DFT results

hexagonal CdS (11-20) on tetragonal CaWO4 (112)
functional: r2SCAN+rVV10 with HSE06 band edges
valence band discontinuity ΔE_v (positive if higher in CdS): 1.95 eV
conduction band discontinuity ΔE_c (positive if higher in CdS): -1.44 eV

R-3m CaCN2(11-20) on I-42d CuGaS2(101), fit 2
functional: r2SCAN+rVV10 with HSE06 band edges
valence band discontinuity ΔE_v (positive if higher in CaCN2): -1.03 eV
conduction band discontinuity ΔE_c (positive if higher in CaCN2): 1.64 eV

orthorhombic Ca3VN3 (001) on cubic ZnSe (110)
functional: r2SCAN+rVV10 with HSE06 band edges
valence band discontinuity ΔE_v (positive if higher in Ca3VN3): 0.780 eV
conduction band discontinuity ΔE_c (positive if higher in Ca3VN3): 0.346 eV

P63/mmc LiO(10-10) on Pmn21 Cu2CdGeS4(010)
functional: r2SCAN+rVV10 with HSE06 band edges
valence band discontinuity ΔE_v (positive if higher in LiO): 0.675 eV
conduction band discontinuity ΔE_c (positive if higher in LiO): 3.34 eV

F-43m CuBr(110) on Pnma ScAlO3(100)
functional: r2SCAN+rVV10 with HSE06 band edges
valence band discontinuity ΔE_v (positive if higher in CuBr): 3.36 eV
conduction band discontinuity ΔE_c (positive if higher in CuBr): -0.991 eV

hexagonal Si3N4 (10-10) on cubic BaF2 (111)
functional: r2SCAN+rVV10 with HSE06 band edges
valence band discontinuity ΔE_v (positive if higher in Si3N4): 2.95 eV
conduction band discontinuity ΔE_c (positive if higher in Si3N4): -0.0909 eV

F-43m BAs(111)B on P63/mmc MoTe2(0001)
functional: r2SCAN+rVV10 with HSE06 band edges
valence band discontinuity ΔE_v (positive if higher in BAs): 0.0608 eV
conduction band discontinuity ΔE_c (positive if higher in BAs): 0.607 eV

tetragonal CuAlS2 (110) on cubic GaSb (110)
functional: r2SCAN+rVV10 with HSE06 band edges
valence band discontinuity ΔE_v (positive if higher in CuAlS2): -1.33 eV
conduction band discontinuity ΔE_c (positive if higher in CuAlS2): 1.19 eV

rhombohedral NaLuS2 (10-11) on rhombohedral NaHF2 (11-20), lattice match 3
functional: r2SCAN+rVV10 with HSE06 band edges
valence band discontinuity ΔE_v (positive if higher in NaLuS2): 4.97 eV
conduction band discontinuity ΔE_c (positive if higher in NaLuS2): -1.20 eV

Fm-3m Rb2TeCl6(110) on Pa-3 MgTe2(110), fit 2
functional: r2SCAN+rVV10 with HSE06 band edges
valence band discontinuity ΔE_v (positive if higher in Rb2TeCl6): -2.80 eV
conduction band discontinuity ΔE_c (positive if higher in Rb2TeCl6): -1.47 eV

tetragonal SmSF (001) on cubic Ge (110), lattice match 2
functional: r2SCAN+rVV10 with HSE06 band edges
remark: 4f levels left out
valence band discontinuity ΔE_v (positive if higher in SmSF): -2.44 eV
conduction band discontinuity ΔE_c (positive if higher in SmSF): -1.07 eV

cubic SrTiO3 (110) on cubic CdSe (110), lattice match 2
functional: r2SCAN+rVV10 with HSE06 band edges
valence band discontinuity ΔE_v (positive if higher in SrTiO3): -1.69 eV
conduction band discontinuity ΔE_c (positive if higher in SrTiO3): 0.260 eV

trigonal MgI2 (0001) on trigonal CaZn2P2 (0001)
functional: r2SCAN+rVV10 with HSE06 band edges
valence band discontinuity ΔE_v (positive if higher in MgI2): -2.66 eV
conduction band discontinuity ΔE_c (positive if higher in MgI2): -0.0154 eV

P42/nmc ZrO2(100) on F-43m GaN(110)
functional: r2SCAN+rVV10 with HSE06 band edges
valence band discontinuity ΔE_v (positive if higher in ZrO2): -1.37 eV
conduction band discontinuity ΔE_c (positive if higher in ZrO2): 1.32 eV
experiment: the interface of GaN with ZrO2: valence band offset 1 eV (GaN's edge is the higher, film, ZrO2 by atomic layer deposition, XPS), conduction band offset 1.2 eV (ZrO2's edge is the higher, film, ZrO2 by atomic layer deposition, XPS)

P-3m1 Ge2As2Te5(0001) on R-3c Al2O3(01-12), fit 2
functional: r2SCAN+rVV10 with HSE06 band edges
valence band discontinuity ΔE_v (positive if higher in Ge2As2Te5): 3.16 eV
conduction band discontinuity ΔE_c (positive if higher in Ge2As2Te5): -4.58 eV

rhombohedral Ca2AsI (10-11) on tetragonal CuInS2 (110)
functional: r2SCAN+rVV10 with HSE06 band edges
valence band discontinuity ΔE_v (positive if higher in Ca2AsI): 0.354 eV
conduction band discontinuity ΔE_c (positive if higher in Ca2AsI): 1.27 eV

cubic GaAs (110) on tetragonal ZnF2 (100)
functional: r2SCAN+rVV10 with HSE06 band edges
valence band discontinuity ΔE_v (positive if higher in GaAs): 4.31 eV
conduction band discontinuity ΔE_c (positive if higher in GaAs): -0.540 eV

tetragonal SnO (001) on cubic BaSnO3 (100)
functional: r2SCAN+rVV10 with HSE06 band edges
valence band discontinuity ΔE_v (positive if higher in SnO): 2.53 eV
conduction band discontinuity ΔE_c (positive if higher in SnO): 0.183 eV

rhombohedral CaSnO3 (10-14) on tetragonal CdSiAs2 (110)
functional: r2SCAN+rVV10 with HSE06 band edges
valence band discontinuity ΔE_v (positive if higher in CaSnO3): -3.09 eV
conduction band discontinuity ΔE_c (positive if higher in CaSnO3): 0.257 eV

cubic KHgF3 (100) on cubic Ge (100)
functional: r2SCAN+rVV10 with HSE06 band edges
valence band discontinuity ΔE_v (positive if higher in KHgF3): -2.29 eV
conduction band discontinuity ΔE_c (positive if higher in KHgF3): -0.790 eV

Fm-3m Cs2GeF6(111) on P63mc ZnO(10-10)
functional: r2SCAN+rVV10 with HSE06 band edges
valence band discontinuity ΔE_v (positive if higher in Cs2GeF6): -4.27 eV
conduction band discontinuity ΔE_c (positive if higher in Cs2GeF6): 2.00 eV

tetragonal LaCuOSe (102) on cubic Ge (100)
functional: r2SCAN+rVV10 with HSE06 band edges
valence band discontinuity ΔE_v (positive if higher in LaCuOSe): -0.684 eV
conduction band discontinuity ΔE_c (positive if higher in LaCuOSe): 1.27 eV

cubic BaZrO3 (110) on rhombohedral CsGeI3 (11-20)
functional: r2SCAN+rVV10 with HSE06 band edges
valence band discontinuity ΔE_v (positive if higher in BaZrO3): -1.83 eV
conduction band discontinuity ΔE_c (positive if higher in BaZrO3): 1.78 eV

cubic BeSe (110) on cubic GeTe (110)
functional: r2SCAN+rVV10 with HSE06 band edges
valence band discontinuity ΔE_v (positive if higher in BeSe): -1.88 eV
conduction band discontinuity ΔE_c (positive if higher in BeSe): 1.18 eV